- reaction Rh(C2H4)(Cp)* → Rh(C2H4)* + (Cp)* on Si-terminated MnP-type RhSi(011) (axes b < a < c): harmonic transition-state theory on optB88-vdW//rev-vdW-DF2 (remark: the same calculation in rev-vdW-DF2 missed its lab check on barriers; the barrier may be far too high, as the path may not begin at the reactant's lowest pose; DFT didn't follow the whole path) log10 k_f(200 °C) in s⁻¹ 7.8, log10 k_f(300 °C) in s⁻¹ 8.7, log10 k_f(400 °C) in s⁻¹ 9.2, log10 of the backward rate constant in site⁻¹ s⁻¹ at 300 °C and unit coverages 7.7
- TaN(100) (cubic, clean, distorted), O atom (bonded to N, and to Ta of the surface) of intact adsorbed N2O, at a coverage of 0.65/nm²: RPBE ΔSCF on r2SCAN+rVV10 geometries (remark: its lab check passed, but had no case like this; the thin slab distorts; the surface is metastable, as it has a lower form; the slab is probably too thin, so it may be 0.4 eV off; at best metastable, as a reacted form is lower) E_B(O 1s) (E_F = 0, calibrated to one experimental line) 530.83 eV
- anatase phase of TiO₂, (101) film, 0% epitaxial strain, I41/amd structure: DFT (LDA) (remark: not checked against measurements) strain energy relative to the unstrained cell 0.0 meV per formula unit, ⟨σ_∥⟩ (tension positive) 0.0 GPa
- diamond (carbon), Al at a substitutional site, under the most favourable growth conditions for the dopant, Δμ_Al = -0.47 eV and Δμ_C = 0.12 eV relative to the elemental phases: r2SCAN with HSE06 band edges (remark: not converged with the cell's size; not checked against measurements) formation energy at the VBM for charge state +1 7.98 eV, formation energy at the VBM for charge state 0 8.42 eV, formation energy at the VBM for charge state -1 9.66 eV, defect formation energy with E_F halfway between the VBM and CBM 7.01 eV